We ran RPBE//r2SCAN+rVV10 on the reaction SiH3CH3(g) → SiH2CH3* + H* (dissociative adsorption) at the two atoms of one dimer (bare Si and bare Si) on clean 2×1-reconstructed Si(001) surface with one Sb atom at the nearest like surface site to which the reaction site is not bonded (2.36 nm² cell) (remark: not checked against measurements) and found that its E_ads before reaction (negative = bound) is -0.02 eV and its reaction energy relative to the separated reactants is -1.68 eV.
When the reaction Ru(acac)2(CO)2 → Ru(acac)(CO)2* + acac* (Ru(acac)2(CO)2 = bis(acetylacetonato)dicarbonylruthenium) at a full inhibitor layer of (dimethylamino)trimethylsilane (bound by SiMe3(NMe2) → SiC5H14N* + ½ H2; 1.9 per nm²) on clean (0001) surface of ruthenium (1.57 nm² cell, gas at 10 Pa) is calculated with transition-state theory on rev-vdW-DF2//r2SCAN+rVV10 (remark: not checked against measurements; from a constrained structure, not a true saddle; the inhibitors move aside, over an unknown barrier; the product can fall back, so it assumes a further step that takes 1 s; with estimated vibrations), the common logarithm of the net per-site reaction rate in s⁻¹ at 150 °C, competition from other reactions ignored is -12.8, the common logarithm of the net per-site reaction rate in s⁻¹ at 250 °C, competition from other reactions ignored is -13.3 and the common logarithm of the net per-site reaction rate in s⁻¹ at 350 °C, competition from other reactions ignored is -13.7.
When a C atom (in C3H9AlNO; bonded to 3 H and C; one of 2 alike) of the adsorbed product of the step O-AlMe(OiPr)* + NH3 → O-Al(NH2)(OiPr)* + CH4 (earlier: AlMe2(OiPr) monomer binds at O-H and loses Me as CH4) on α-cristobalite SiO₂(101) slab with single (Q3) silanols at a coverage of 4.9 nm⁻² (coverage 0.61 per nm²) is calculated with r2SCAN ΔSCF on r2SCAN+rVV10 geometries (remark: its lab check passed, but had no case like this; the product may have lower forms), the C 1s core-level binding energy (CLBE, from the surface's pre-adsorption vacuum level, aligned to one measured peak) is 290.06 eV.
When the Ruddlesden–Popper (RP) compound Ca₂ZrO₄ ((001) film at +2% biaxial strain, space group Pbca) is calculated with DD-PBE0 on r2SCAN+rVV10 geometries (remark: not checked against measurements), the calculated band gap is 6.1 eV.
We ran transition-state theory on HSE06-D3(BJ)//r2SCAN+rVV10 on the reaction Hf(MeCp)2Me(OMe) → Hf(MeCp)2(OMe)* + Me* (Hf(MeCp)2Me(OMe) = methoxo(methyl)bis(methylcyclopentadienyl)hafnium) on native oxide of tungsten, modeled as amorphous WO₃ with 4.1 OH per nm² (1.46 nm² cell, gas at 10 Pa) (remark: r2SCAN+rVV10 missed its lab check on sticking probabilities; a lower path may exist; one patch of a glass that a learned potential made; with estimated vibrations) and found that its common logarithm of the net per-site reaction rate in s⁻¹ at 150 °C, competition from other reactions ignored is -4.6, its common logarithm of the net per-site reaction rate in s⁻¹ at 250 °C, competition from other reactions ignored is -4.5, its common logarithm of the net per-site reaction rate in s⁻¹ at 350 °C, competition from other reactions ignored is -4.5 and its common logarithm of the net per-site reaction rate in s⁻¹ at 450 °C, competition from other reactions ignored is -4.6.
When the removal of one surface atom as SnF4(g) on hydroxylated rutile SnO2(110), with 4.7 terminal OH and 4.7 bridging OH per nm², after adsorbing 6.2 HF per nm² (1.29 nm² cell) is calculated with rev-vdW-DF2//r2SCAN+rVV10 (remark: not checked against measurements; an upper bound; sensitive to the slab's thickness), the energy of removal at the most favourable site found, using surface ligands where any are needed is 5.05 eV.
We ran r2SCAN+rVV10 on perovskite BaTiO₃:Sn (2 Sn_Ti per 8 f.u.) (one quasi-random cell, stress-free, space group Cm, pseudocubic axes a ≤ b ≤ c) (remark: not checked against measurements; includes local shifts around the defects) and found that its mean Ti polar displacement along the a axis is 0.070 Å, its avg. Ti polar shift ∥ b is 0.070 Å and its average polar displacement of Ti along c is 0.150 Å.
When Sb on Si's site next to a vacancy of Si in diamond cubic Si [Fd-3m] (net spin 1 μB at charge 0 and 0 μB at charge -1, in a metastable form at charge 0) is calculated with HISS (remark: the spin is unsure; may be a broken-symmetry spin state; it has rearranged away from the named sites; a lower electronic state was found; such values missed their lab check), the vertical photoionisation energy for electron release from charge state -1 is 0.70 eV and the vertical luminescence energy for valence-band hole capture, initial defect charge -1 is 0.72 eV.
When a surface N atom (bonded to 2 H and Si, and to B of the adsorbate; 0.9 Å below the adsorbate-free surface's top heavy atom) beside reacted B2H6 (rearranged) on amorphous Si₃N₄ (NH₂: 4.3 nm⁻², NH: 4.3 nm⁻²) (coverage 0.86 per nm²) is calculated with r2SCAN+rVV10 (remark: one small patch, and a learned potential made the glass; the surface is metastable, as it has a lower form; other products may be lower), the interatomic distance between bonded N and H atoms is 1.02 Å, the interatomic distance between bonded N and Si atoms is 1.84 Å and the N(surface)-B(adsorbate) bond distance is 1.60 Å.
When MgO [#225] (in shear on (001) along [100], other stresses relaxed) is calculated with DFT-r2SCAN, the ρv² of the slowest elastic wave under 21% shear strain is 21.9 GPa.
We ran PBEsol ΔSCF on r2SCAN+rVV10 geometries on a C atom (bonded to O and Mo; one of 5 alike) of intact adsorbed Mo(CO)6 on hydroxylated monoclinic HfO₂(-111) surface (2.3 terminal OH/nm², 2.3 bridging OH/nm²) (coverage 0.76 per nm²) (remark: its lab check passed, but had no case like this; a bond of the surface opens) and found that its C 1s core-level binding energy (CLBE, from the surface's pre-adsorption vacuum level, aligned to one measured peak) is 291.64 eV.
When an O atom (bonded to 3 Ga at 1.85 to 1.99 Å) (the higher in coupling of 2 such) in amorphous oxide with a metal composition of In:Ga:Zn = 2:2:1 (defect-free, quenched sample 7) is calculated with r2SCAN with semicore states (remark: such values missed their lab check; a learned potential made the glass), the ¹⁷O C_Q is 5.73 MHz.
We ran r2SCAN+rVV10 on MoF₆ adsorbed on the clean RuO₂(110) surface (coverage 0.85 per nm², intact) (remark: the slab's magnetism is unchecked; the slab's magnetism is probably much exaggerated; at best metastable, as a reacted form is lower in r2SCAN+rVV10) and found that its substrate deformation energy E_def,sub is 0.12 eV, its adsorbate deformation energy is 1.02 eV, its interaction energy of adsorbate and substrate frozen in their adsorbed geometries is -3.29 eV and its ΔEc,nl on adsorption (nonlocal dispersion term) is -0.44 eV.
We ran PBEsol ΔSCF on r2SCAN geometries on a Hf atom (bonded to 6 O at 1.99 to 2.24 Å and 1 Cl at 2.90 Å; bonded to the added Cl; 3.0 Å into the amorphous HfO2 from the electrode's outer plane) at Cl on N's site (in the electrode's outer plane) in a stack of a-HfO₂ between two TiN(001) contacts (5.2 extra O/nm²) (remark: atoms' shifts narrowly missed their lab check; one small model of the interface; the stack has a lower, rebuilt form; includes a wider rearrangement of the stack; atoms move off their sites; the shift's zero is unsure by a few tenths of an eV; the frozen core made Hf's shifts 21% too large in test molecules) and found that its Hf 4f BE shift (reference: mean peak position in defect-free amorphous HfO₂, 3–5.5 Å from the metal) is 0.30 eV, its Hf 4f binding energy shift due to initial-state effects, taking as reference the mean line 3 to 5.5 Å from the metal in the defect-free amorphous HfO₂ layer is 0.47 eV and its final-state binding-energy shift ΔE_final of Hf 4f w.r.t. the site average in pristine a-HfO₂ at a distance of 3 to 5.5 Å from the metal is -0.17 eV.
When Cl atom adsorbed on Mo(110) at an O precoverage of 10.7 nm⁻² (1.12 nm² cell) is calculated with rev-vdW-DF2 (remark: this method missed its lab check on clean surfaces; the layer has a lower arrangement that the search missed), the adsorption energy E_ads (negative = bound) is -4.00 eV and the adsorption energy penalty vs. the clean surface (positive = weaker binding) is 0.42 eV.
We ran LDA on r2SCAN+rVV10 geometries on a wurtzite Al₀.₆₇Sc₀.₃₃N(0001) film sandwiched between two Al(111) electrodes under short-circuit boundary conditions (8 cation planes thick, ordered alloy with zigzag chains of the rarer cation, fcc Al strained to fit the film, abrupt single-domain model, with 1/3 H added for each outermost cation at its top interface, at the bottom electrode) (remark: the same calculation in r2SCAN+rVV10 missed its lab check; an electrode reconstructed; includes any change in the interface's bonding) and found that its n-type Schottky barrier for P away from the electrode relative to P toward it is -0.29 eV.
We ran ωB97X-D3(BJ) on gaseous SeMe(NHMe)⁺ (doublet, cation of: methyl(methylamido)selenium) and found that its Hirshfeld partial charge on selenium is 0.47 e, its Hirshfeld charge on the CH₃ ligand is 0.18 e, its Hirshfeld charge on the methylamido ligand is 0.34 e, its Hirshfeld ρs(Se) is 0.52, its sum of Hirshfeld atomic spin populations over the methyl ligand is 0.04 and its Hirshfeld spin population on the methylamido ligand is 0.44.
When monoclinic (P21/c) HfO2 with Al on 12.5% of the cation sites and compensating vacancies on 3.12% of the O sites, with the dopants filling adjacent cation planes in turn, normal to the polar phase's a axis (stress-free, Hf28Al4O62 cell) is calculated with DFT-r2SCAN (remark: not checked against measurements), the orientationally averaged ε∞ is 4.35.
When substitutional Au in C [#227] (in its lowest form at each charge) is calculated with DFT-HSE06 (remark: the spin is unsure), the ΔV_rel (q = +1, EF = EV) is 14.7 Å3, the relaxation volume of the defect with charge +1, electron chemical potential at the CBM is 15.6 Å3, the strain derivative of the defect formation energy, dE_f/dε, for biaxial tension in the (001) plane, q = +1, EF at the VBM is -762 meV/%, the strain derivative of the defect formation energy for uniaxial stress along [110] (tensile strain positive), charge state +1, EF at the VBM, minimum over defect orientations is -425 meV/% and the upper limit over orientations of the formation energy vs. tensile strain slope, uniaxial stress along [110], charge +1, Fermi energy at the valence band edge is -329 meV/%.
When B-substituted wurtzite Al₀.₇₅Sc₀.₂₅N (8.33% cation-site substitution) ((0001) film at -1% biaxial strain, one quasi-random Al32Sc12B4N48 cell) is calculated with r2SCAN+rVV10, the average effective coordination number of N is 3.2 and the average bond length of N is 1.828 Å.
We ran DFT-r2SCAN on a Ga dangling bond (backed by three N) near the interface of SiO2 on GaN(1-100) (0.7 Å into the GaN from interface 1, total charge 0, reaction: Ga• + H2 → Ga-H + H) (remark: one path at one site in one model; the end was held apart, and is no minimum; not checked against measurements) and found that its reaction energy, ΔE is 0.94 eV.
When a B substitutional on O in Y₃Al₅O₁₂ garnet is calculated with r2SCAN with HSE06 band edges (remark: an unsure finite-size correction), the zero-phonon line for hole capture in charge state +2 is 3.84 eV, the E_rel (h⁺ capture at q = +2) is 1.63 eV and the 300 K emission peak width (FWHM) for capture of a VBM hole by the +2 charge state is 0.89 eV.
We ran ωB97M-V//ωB97X-D3(BJ) on the gas-phase dissociation SiFClBrI⁻ → SiFClBr + I⁻ (remark: not checked against measurements) and found that its 0 K dissociation energy is 1.45 eV.
When the reaction CdCl* + F* → Cd vacancy + CdFCl(g) at a top Cd atom (originally bonded to 7 F) on CdF₂(111) facet (1.50 nm² cell) is calculated with HSE06-D3(BJ)//r2SCAN+rVV10 (remark: not checked against measurements), the energy cost of releasing the etch product from the surface into the gas phase is 4.20 eV.
When polar orthorhombic (Pca21) HfO₂ with In on 6.25% of the cation sites and compensating vacancies on 1.56% of the O sites ((111) film at 0% biaxial strain, one quasi-random Hf30In2O63 cell, single domain, axis 1 the long one and 3 along the polarization as counted from fluorite) is calculated with DFT-r2SCAN (remark: not checked against measurements), the stiffness matrix element C11 is 367 GPa, the stiffness matrix element C22 is 401 GPa, the stiffness matrix element C33 is 405 GPa, the stiffness matrix element C23 is 133 GPa, the stiffness matrix element C13 is 111 GPa and the stiffness matrix element C12 is 144 GPa.
When primitive tetragonal LuRh₄B₄ (r2SCAN structure) is calculated with LAK + Boltzmann transport with a constant mean free path (remark: not checked against measurements), the transverse orbital magnetoresistance Δρ/ρ at Bλ = 100 T nm (averaged over three axes) is 1.7 %, the transverse orbital magnetoresistance Δρ/ρ at Bλ = 1000 T nm (averaged over three axes) is 36 %, the longitudinal orbital MR (three-axis average, field × mean free path = 100 T nm) is 0.92 % and the longitudinal orbital MR (three-axis average, field × mean free path = 1000 T nm) is 18 %.
We ran DFT-PBEsol on CrB-type ZrAl [#63] (remark: not checked against measurements) and found that its ballistic conductance per unit area across the (111) plane is 0.708 ×10¹⁵ S/m² and its orientation-averaged ballistic conductance per unit area is 0.580 ×10¹⁵ S/m².
We ran rev-vdW-DF2 on substitutional N on the Mo site in freestanding MoSi₂N₄ monolayer (remark: such values missed their lab check) and found that its charge-state transition level (-/2-) referenced to the VBM is 2.16 eV, its charge-state transition level (-/2-) under the CBM is -0.39 eV and its CTL (-1/-2) w.r.t. vacuum is -3.42 eV.
We ran scalar-relativistic Hartree-Fock on the germanium–rhodium neutral-atom pair in isolation (lowest electronic state found, head-on collision, by centre-of-mass energy) (remark: not checked against measurements) and found that its distance of closest approach at 1 eV is 1.973 Å, its distance of closest approach at 3 eV is 1.810 Å, its distance of closest approach at 10 eV is 1.584 Å, its distance of closest approach at 30 eV is 1.359 Å, its distance of closest approach at 100 eV is 1.106 Å and its distance of closest approach at 300 eV is 0.862 Å.
When zinc blende AlN with B on 25% of the cation sites (stress-free, one quasi-random Al36B12N48 cell) is calculated with r2SCAN+rVV10 (remark: not checked against measurements), the ΔE vs. wurtzite (B4) is 108.0 meV per formula unit.
We ran TASK on an O vacancy in the interface region of SiO₂ on Si(001), model 2 (0.2 Å into the amorphous SiO2 from interface 1, at a site bonded to 2 Si) (remark: one site in one model; not converged with the cell's size; the same calculation in HSE06 missed its lab check) and found that its effective correlation energy U for defect charge q = +1 is -1.79 eV.
When gaseous Ga(O)Me (name: methyloxogallium) is calculated with ωB97M-V//ωB97X-D3(BJ), the proportion of O 2p character in the vertically ionised molecular orbital is 86 %, the proportion of Ga 4p character in the vertically ionised molecular orbital is 11 % and the root-mean-square radius of the orbital emptied on vertical ionisation is 1.1 Å.